Simulation summary

[r²SCAN-D4/SMD//B3LYP-D4 with 12 explicit outer waters] equilibrium [Ta(C₄H₃O₆)(OH)₃]⁻(aq) + H₂O ⇌ [Ta(C₄H₃O₆)(OH)₄]²⁻(aq) + H⁺(aq), ligand, in any protonation state: L-tartrate (remark: the same calculation in ωB97M-V/SMD missed its lab check; the method's mean absolute error on like measurements is 2.6 log units): pKa (25 °C) = 7.5
[ωB97M-V/SMD//B3LYP-D4 with 12 explicit outer waters] the aqueous equilibrium [Cd(C6H5O2)(H2O)4]⁺ ⇌ [Cd(C6H4O2)(H2O)3] + H2O + H⁺, ligand, in any protonation state: catecholate (remark: this method missed its lab check; the method's mean absolute error on like measurements is 1.6 log units): pKa (25 °C) = 7.5, standard reaction free energy ΔG° at 25 °C = 42.8 kJ mol⁻¹
[r²SCAN-D4/SMD//B3LYP-D4 with no outer waters and a literature proton hydration energy] ionization of [Pt(C₂O₄)(H₂O)₂] in water to its conjugate base [Pt(C₂O₄)(OH)(H₂O)]⁻ and H⁺, ligand, in any protonation state: oxalate (remark: the same calculation in ωB97M-V/SMD missed its lab check; the method's mean absolute error on like measurements is 4.0 log units): pKa (25 °C) = 3.0
[ωB97M-V/C-PCM//B3LYP-D4 with no outer waters and a literature proton hydration energy] the aqueous equilibrium [Bi(C2H3O2)(H2O)6]²⁺ ⇌ [Bi(C2H3O2)(OH)(H2O)4]⁺ + H2O + H⁺, ligand, in any protonation state: acetate (remark: the same calculation in ωB97M-V/SMD missed its lab check): pKa (25 °C) = -3.1
[DLPNO-CCSD(T)/CBS//B3LYP-D4 plus ωB97M-V/SMD solvation with no outer waters and a literature proton hydration energy] protolytic equilibrium [B(C₆H₆O₇)(OH)(H₂O)] ⇌ H⁺ + [B(C₆H₅O₇)(OH)]⁻ + H₂O in aqueous medium, ligand, in any protonation state: citrate (remark: the same calculation in ωB97M-V/SMD missed its lab check; the method's mean absolute error on like measurements is 4.4 log units): pKa (25 °C) = -4.8
[ωB97M-V/SMD//B3LYP-D4 with no outer waters and a literature proton hydration energy] reaction [La(C₂HO₄)(H₂O)₇]²⁺ ⇌ [La(C₂O₄)(H₂O)₇]⁺ + H⁺ in aqueous solution, ligand, in any protonation state: oxalate (remark: this method missed its lab check; the method's mean absolute error on like measurements is 4.1 log units): pKa (25 °C) = -1.2, standard reaction free energy ΔG° at 25 °C = -7.0 kJ mol⁻¹
[ωB97M-V/SMD//B3LYP-D4 with 12 explicit outer waters] aqueous-phase conversion of [Cu(NO₃)(H₂O)₅]⁺ to [Cu(NO₃)(OH)(H₂O)₃] with release of H₂O and H⁺, ligand, in any protonation state: nitrate (remark: this method missed its lab check; the method's mean absolute error on like measurements is 1.6 log units): pKa (25 °C) = 4.2, standard reaction free energy ΔG° at 25 °C = 24.3 kJ mol⁻¹
[PBE0-D3(BJ)/SMD//B3LYP-D4 with 12 explicit outer waters] formation of [LaF₄(OH)(H₂O)₂]²⁻(aq) and H⁺(aq) from [LaF₄(H₂O)₃]⁻(aq) (remark: the same calculation in ωB97M-V/SMD missed its lab check; the method's mean absolute error on like measurements is 2.2 log units): pKa (25 °C) = 14.4
[r²SCAN-D4/SMD//B3LYP-D4 with no outer waters and a literature proton hydration energy] protolytic equilibrium [Ti(C₃H₃O₄)₂(OH)₂(H₂O)] ⇌ H⁺ + [Ti(C₃H₂O₄)₂(OH)(H₂O)]⁻ + H₂O in aqueous medium, ligand, in any protonation state: malonate (remark: the same calculation in ωB97M-V/SMD missed its lab check; the method's mean absolute error on like measurements is 4.0 log units): pKa (25 °C) = -4.3
[PBE0-D3(BJ)/SMD//B3LYP-D4 with 12 explicit outer waters] protolytic equilibrium [Hg(C₂O₄)(H₂O)₃] ⇌ H⁺ + [Hg(C₂O₄)(OH)(H₂O)]⁻ + H₂O in aqueous medium, ligand, in any protonation state: oxalate (remark: the same calculation in ωB97M-V/SMD missed its lab check; the method's mean absolute error on like measurements is 2.2 log units): pKa (25 °C) = 4.1
[PBE0-D3(BJ)/SMD//B3LYP-D4 with 12 explicit outer waters] the aqueous equilibrium [Mg(C3H2O4)(H2O)4] ⇌ [Mg(C3H2O4)(OH)(H2O)3]⁻ + H⁺, ligand, in any protonation state: malonate (remark: the same calculation in ωB97M-V/SMD missed its lab check; the method's mean absolute error on like measurements is 2.2 log units): pKa (25 °C) = 8.7
[ωB97M-V/SMD//B3LYP-D4 with 12 explicit outer waters plus a DLPNO-CCSD(T) correction found without them] the aqueous equilibrium [TaF2(OH)3(H2O)] ⇌ [TaOF2(OH)2(H2O)]⁻ + H⁺ (remark: the same calculation in ωB97M-V/SMD missed its lab check; the method's mean absolute error on like measurements is 1.9 log units): pKa (25 °C) = 0.0
[ωB97M-V/C-PCM//B3LYP-D4 with no outer waters and a literature proton hydration energy] aqueous-phase conversion of [Ca(C₅H₇O₂)(H₂O)₅]⁺ to [Ca(C₅H₇O₂)(OH)(H₂O)₃] with release of H₂O and H⁺, ligand, in any protonation state: acetylacetonate (remark: the same calculation in ωB97M-V/SMD missed its lab check): pKa (25 °C) = 16.3
[PBE0-D3(BJ)/SMD//B3LYP-D4 with no outer waters and a literature proton hydration energy] loss of H⁺ and H₂O from [Zr(C₂O₄)(H₂O)₆]²⁺ to give [Zr(C₂O₄)(OH)(H₂O)₄]⁺ in aqueous solution, ligand, in any protonation state: oxalate (remark: the same calculation in ωB97M-V/SMD missed its lab check; the method's mean absolute error on like measurements is 4.1 log units): pKa (25 °C) = -4.6
[ωB97M-V/SMD//B3LYP-D4 with 12 explicit outer waters plus a DLPNO-CCSD(T) correction found without them] ionization of [Ag(C₂HO₄)(H₂O)₂] in water to its conjugate base [Ag(C₂O₄)(H₂O)₂]⁻ and H⁺, ligand, in any protonation state: oxalate (remark: the same calculation in ωB97M-V/SMD missed its lab check; the method's mean absolute error on like measurements is 1.9 log units): pKa (25 °C) = 3.2
[r²SCAN-D4/SMD//B3LYP-D4 with 12 explicit outer waters] loss of H⁺ and H₂O from [Hf(C₂O₄)(H₂O)₆]²⁺ to give [Hf(C₂O₄)(OH)(H₂O)₄]⁺ in aqueous solution, ligand, in any protonation state: oxalate (remark: the same calculation in ωB97M-V/SMD missed its lab check; the method's mean absolute error on like measurements is 2.6 log units): pKa (25 °C) = -2.4